DFT results

amorphous InGaZnO4 with 6.9 OH per nm², band of the Ga-O stretch of OH bonded to Ga (one mode per cell) at the reacting site before the step O-SnMe3* + H2O → O-SnMe2(OH)* + CH4 (earlier: SnMe4 binds at O-H and loses Me as CH4), 1.2 nm² cell | rev-vdW-DF2 (remark: not checked against measurements; one small patch, and a learned potential made the glass) | out-of-plane IR intensity per cell: 11 km/mol
OH-terminated α-cristobalite SiO$_{2}$(101) with 4.9 single Si-OH groups per nm², band of the bend of OH bonded to Si (the lower in wavenumber of 2 such; 2 modes per cell) at the reacting site before the step Ta-O-H* + HfCl4 → Ta-O-HfCl3* + HCl (earlier: TaCl5 binds at O-H and loses Cl as HCl, then H2O replaces the grafted group's Cl with OH, releasing HCl (four times)), 1.6 nm² cell | rev-vdW-DF2 (remark: not checked against measurements) | out-of-plane IR intensity per cell: 25 km/mol
pristine Cu(111) slab, band of the symmetric Cu-N stretch of NH bonded to C and two Cu (one mode per cell) at the reacting site after the step aniline → NHPh* + H* (aniline dissociates at a bond to H), 0.9 nm² cell | r2SCAN+rVV10 (remark: not checked against measurements; the product may have lower forms) | out-of-plane IR intensity per cell: 6.0 km/mol
pristine Al(111) slab, band of the bend of CH bonded to two C (mixed with the C-C stretch of CH bonded to two C; bend of CH bonded to two C and Ru; the 3rd highest in wavenumber of 6 such; one mode per cell) at the reacting site after the step RuCp2 → Ru(C5H5)* + C5H5*, 1.1 nm² cell | r2SCAN+rVV10 (remark: not checked against measurements; the product may have lower forms) | out-of-plane IR intensity per cell: 0.0 km/mol
hydroxylated α-Al$_{2}$O$_{3}$(0001) surface with 15.3 bridging OH groups per nm², band of the scissor of CH2 bonded to C and Zn (one mode per cell) at the reacting site after the step O-SiMe3* + ZnEt2 → O-ZnEt* + SiMe3Et (earlier: SiMe3(NMe2) binds at O-H and loses NMe2 as HNMe2), 1.4 nm² cell | DFT (PBEsol) (remark: not checked against measurements; another conformer than in r2SCAN+rVV10; the product may have lower forms) | out-of-plane IR intensity per cell: 2.4 km/mol
pristine Ru(0001) slab, band of the wag of CH2 bonded to C and three Ru (one mode per cell) at the reacting site before the step ZnEt* → Zn* + Et* (earlier: ZnEt2 dissociates at its bond to Et), 1.0 nm² cell | r2SCAN+rVV10 (remark: not checked against measurements) | out-of-plane IR intensity per cell: 0.4 km/mol
bare Rh(111), band of the C-C stretch of CH bonded to two C and Ru (the higher in wavenumber of 2 such; 2 modes per cell) at the reacting site after the step RuCp2 → Ru(C5H5)* + C5H5*, 1.0 nm² cell | DFT (PBEsol) (remark: not checked against measurements; the product may have lower forms) | out-of-plane IR intensity per cell: 0.2 km/mol
(110)-oriented silicon with hydrogen surface termination outside the reaction site, band of the bend of SiH bonded to three Si (4 modes per cell) beside the reacting site before the step SiHCl3(g) → SiHCl2* + Cl* (at two bonded surface atoms (bare Ge and bare Ge)), 1.3 nm² cell | rev-vdW-DF2 (remark: not checked against measurements) | out-of-plane IR intensity per cell: 2.7 km/mol